tetragonal SiGe (P-4m2), uniaxial [100] strain of +3%, laterally clamped by DFT (PBEsol) -> energy relative to the unstrained cell 9.362 meV/atom, uniaxial stress, positive in tension 4.568 GPa
monoclinic Mg2CdHgZn2Te6 (P2), biaxially strained by +2.4% in the (001) plane, cell otherwise fixed by DFT (PBEsol) -> energy relative to the unstrained cell 10.95 meV/atom, mean in-plane stress, positive in tension 2.442 GPa
rhombohedral K4ZnSb2 (R-3m), +2% (10-10) biaxial strain by vdW-DF-cx -> energy relative to the unstrained cell 3.434 meV/atom, mean in-plane stress, positive in tension 0.621 GPa
quartz (SiO2) (P3_221), +0.5% [0001] uniaxial strain by Tersoff (force field) -> energy relative to the unstrained cell 0.075 meV/atom, uniaxial stress, positive in tension 0.316 GPa
trigonal GeSi2 (P-3m1), biaxially strained by +3% in the (0001) plane, cell otherwise fixed by GFN1-xTB (tight binding) -> energy relative to the unstrained cell 21.68 meV/atom, mean in-plane stress, positive in tension 4.570 GPa
trigonal MgHgZn2Te4 (P3m1), -1% (0001) biaxial strain by PET-OMat-S (machine-learned potential) -> energy relative to the unstrained cell 1.580 meV/atom, mean in-plane stress, positive in tension -0.775 GPa
c-BN, -1.2% [001] uniaxial strain by DFT (PBEsol) -> energy relative to the unstrained cell 2.152 meV/atom, uniaxial stress, positive in tension -8.690 GPa
Sr5MgS6 (C2/m), +2.4% uniaxial strain along [010], other dimensions held by DFT (r2SCAN) -> energy relative to the unstrained cell 4.392 meV/atom, uniaxial stress, positive in tension 2.197 GPa
trigonal KLuSe2 (P-3m1), -1% (10-10) biaxial strain by DFT (r2SCAN) -> energy relative to the unstrained cell 1.574 meV/atom, mean in-plane stress, positive in tension -0.906 GPa
tetragonal La2FeAlO6 (I4/m), +1.5% (001) biaxial strain by SevenNet-0 (machine-learned potential) (remark: not the ground state) -> energy relative to the unstrained cell 4.066 meV/atom, mean in-plane stress, positive in tension 3.618 GPa
CrB-type ScSi (Cmcm), -2% uniaxial strain along [010] by CHGNet 0.3.0 (machine-learned potential) -> energy relative to the unstrained cell 2.008 meV/atom, uniaxial stress, positive in tension -1.465 GPa
AlB4N5 (R3m), +0.5% biaxial strain in the (0001) plane by DFT (PBEsol) -> energy relative to the unstrained cell 0.758 meV/atom, mean in-plane stress, positive in tension 3.974 GPa
orthorhombic InVO4 (Cmcm), +0.75% (100) biaxial strain by DFT (PBEsol) -> energy relative to the unstrained cell 0.527 meV/atom, mean in-plane stress, positive in tension 0.828 GPa
tetragonal CaSnTe2 (P4/mmm), -1.5% (001) biaxial strain by PET-OMat-S (machine-learned potential) -> energy relative to the unstrained cell 5.003 meV/atom, mean in-plane stress, positive in tension -1.683 GPa
tetragonal Sc3RuAg2 (P4/mmm), +1% [001] uniaxial strain by PET-OMat-S (machine-learned potential) -> energy relative to the unstrained cell 0.437 meV/atom, uniaxial stress, positive in tension 0.714 GPa
8H-ZnS, +1.6% (11-20) biaxial strain by DFT (r2SCAN) -> energy relative to the unstrained cell 4.404 meV/atom, mean in-plane stress, positive in tension 2.242 GPa
HgZn4STe4 (R3m), +1% uniaxial strain along [1-100], other dimensions held by DFT (PBEsol) -> energy relative to the unstrained cell 0.633 meV/atom, uniaxial stress, positive in tension 0.755 GPa
tetragonal YCu4Zn2 (I4/mmm), +0.75% (001) biaxial strain by SevenNet-0 (machine-learned potential) -> energy relative to the unstrained cell 0.887 meV/atom, mean in-plane stress, positive in tension 1.238 GPa
orthorhombic Na2Pd3O4 (Immm), -2% [001] uniaxial strain by DFT (r2SCAN) -> energy relative to the unstrained cell 1.805 meV/atom, uniaxial stress, positive in tension -2.407 GPa
α-Ti, -1% [11-20] uniaxial strain by GFN1-xTB (tight binding) -> energy relative to the unstrained cell 0.696 meV/atom, uniaxial stress, positive in tension -1.737 GPa
trigonal In2ZrF6 (P-3m1), -3.6% (0001) biaxial strain by r2SCAN+rVV10 -> energy relative to the unstrained cell 6.919 meV/atom, mean in-plane stress, positive in tension -1.798 GPa
tetragonal CdZn3Se4 (P-4m2), +0.75% (110) biaxial strain by Stillinger-Weber (force field) -> energy relative to the unstrained cell 0.758 meV/atom, mean in-plane stress, positive in tension 0.676 GPa
tetragonal HfGeSe4 (I4_1/a), +2.4% [100] uniaxial strain by SevenNet-0 (machine-learned potential) -> energy relative to the unstrained cell 2.553 meV/atom, uniaxial stress, positive in tension 1.506 GPa
Si-III, -2.4% (001) biaxial strain by hybrid DFT (HSE06) -> energy relative to the unstrained cell 15.17 meV/atom, mean in-plane stress, positive in tension -5.749 GPa